| Formula | Symmetry | System | Functional | Formation energy [eV/atom] | observed |
|---|---|---|---|---|---|
| Ag<sub>2</sub>HgSiSe<sub>3</sub>S | Pmn2<sub>1</sub> | - | r²SCAN+rVV10 | -0.33 | - |
| NbOCl<sub>2</sub> | Immm | treated as non-magnetic | r²SCAN | -2.07 | NbOCl2 (C2): formation enthalpy -185.1 kcal/mol (298 K) |
| HfNb<sub>2</sub>Re | Fm-3m | - | r²SCAN | -0.10 | - |
| cubic GeSe | - | - | r²SCANh | -0.12 | GeSe (Pnma): formation enthalpy -50.3 kJ/mol (298.15 K, fluorine combustion calorimetry) |
| defect chalcopyrite CdAl<sub>2</sub>Te<sub>4</sub> | I-4 | - | r²SCAN | -0.59 | - |
| SmTiO<sub>3</sub> | Pnma | - | r²SCAN+U | -3.57 | - |
| CaMnGe2O6 | C2/c | - | r²SCAN+U | -2.33 | - |
| Rb<sub>2</sub>AgBiCl<sub>6</sub> | Fm-3m | - | optB86b-vdW | -1.48 | - |
| LaAl<sub>3</sub>Ge<sub>3</sub> | R-3 | - | r²SCAN | -0.38 | - |
| Mg7HgGa16Te16Se16 | C2 | - | HSEsol | -0.71 | - |
| VHSe<sub>2</sub> | P6<sub>3</sub>/mmc | - | r²SCAN+rVV10 | -0.62 | - |
| Al28C21P | R3 | no spin | r²SCAN | -0.07 | - |
| Zr5BN4 | I4/m | - | r²SCAN | -1.72 | - |
| LaB2C | R-3m | no spin | r²SCAN | -0.52 | - |
| Ta<sub>3</sub>SiTe<sub>6</sub> | Pnma | - | r²SCAN | -0.44 | - |
| Al<sub>27</sub>Sb<sub>26</sub>N | P1 | - | HSE06 | -0.28 | - |